We ran r²SCAN+rVV10 on a (101)-oriented surface of tetragonal zinc aluminum telluride (Zn4Al2Te5) (space group I41/amd, tetragonal) and found that its surface energy per unit area is 0.56 J/m^2. When tetragonal strontium lead selenide (SrPbSe2) (space group I41/amd, tetragonal) is calculated with r²SCAN+rVV10, the mean atomic volume is 29.8 Å3/atom. We ran r²SCAN on CoGaAl2 (space group Cmcm) and found that its mean atomic volume is 13.8 Å3/atom. When monoclinic TiNbMoSb2Te5 (space group Cm, monoclinic) is calculated with r²SCAN+rVV10, the density is 7.96 g cm⁻³. When monoclinic Ge4SiO4TeSe5 (space group C2, monoclinic) is calculated with r²SCAN, the mean atomic volume is 29.1 Å3/atom. We ran r²SCAN on a (104)-oriented surface of tetragonal ruthenium aluminum silicide (Ru4AlSi3) (space group P4/mmm, tetragonal) and found that its WF is 4.85 eV. We ran Boltzmann equation in PET-OMAD, on a structure that the potential relaxed and DFT didn't on MgAl2Te4 (space group P-3m1) (temperature: 300) and found that its MLIP-BTE fraction of phonon thermal conductivity arising from intermode tunneling at 300 K is 1.58 %, its four-phonon scattering fraction for heat-carrying phonons at 300 K (BTE, MLIP) is 9.4 %, its mean free path above which phonons carry half of the heat at 300 K (Boltzmann transport, machine-learned potential) is 31.7 nm, its a-axis lattice thermal conductivity at 300 K (BTE, machine-learned potential) is 5.87 W/mK, its MLIP-BTE κl ∥ b at 300 K is 5.87 W/mK and its κL along c at 300 K (MLIP-BTE) is 0.57 W/mK. We ran r²SCAN+rVV10 on a (101)-oriented surface of triclinic KNaSb2Se2S2 (space group P1, triclinic) and found that its surface energy per unit area is 0.29 J/m^2. We ran r²SCAN on monoclinic yttrium gallium aluminum nitride (YGaAlN3) (space group Cc, monoclinic) and found that its shear modulus G is 73 GPa and its elastic modulus is 191 GPa. We ran r²SCAN+rVV10 on a (001)-oriented surface of tetragonal barium gold phosphide (Ba2AuP) (space group I41/amd, tetragonal) and found that its surface energy per unit area is 0.51 J/m^2. When a (110)-oriented surface of orthorhombic cesium niobium telluride (Cs3NbTe4) (space group Pnma, orthorhombic) is calculated with r²SCAN+rVV10, the surface energy per unit area is 0.24 J/m^2. We ran r²SCAN+rVV10 on trigonal lithium copper bismuth antimonide (LiCu2Bi8Sb) (space group P-3m1, trigonal) and found that its mean atomic volume is 29.0 Å3/atom. When monoclinic Cs2HgZn2SiTe6 (space group C2/c, monoclinic) (temperature: 300) is calculated with r²SCAN+rVV10, the lattice thermal conductivity along the most conductive direction at 300 K (BTE, r2SCAN) is 0.47 W/mK, the directionally averaged lattice thermal conductivity κl at 300 K for a monoisotopic composition (Peierls–Boltzmann equation, r2SCAN) is 0.39 W/mK, the τ_4ph⁻¹/τ_tot⁻¹ for heat-carrying modes (r2SCAN-BTE, T = 300 K) is 15.9 %, the Λ50 at 300 K (phonon BTE, r2SCAN) is 21.8 nm, the κL along a at 300 K (BTE, r2SCAN) is 0.42 W/mK and the lattice thermal conductivity along the b axis at 300 K (BTE, r2SCAN) is 0.47 W/mK. We ran r²SCAN+rVV10 on monoclinic Li3LuAt6 (space group C2/m, monoclinic) and found that its density is 6.86 g cm⁻³. When trigonal GaAsHI (space group P3m1, trigonal) is calculated with an independent-particle absorption spectrum (r²SCAN, shifted to HSE06's gap), the theoretical absorption onset offset E_onset − Eg is 0.04 eV, the birefringence (λ = 589 nm) is 0.170 and the refractive index n (λ = 589 nm) is 2.67. We ran r²SCAN+rVV10 on (ClF2)(AsF6) (space group C2/c) and found that its bulk modulus is 14 GPa.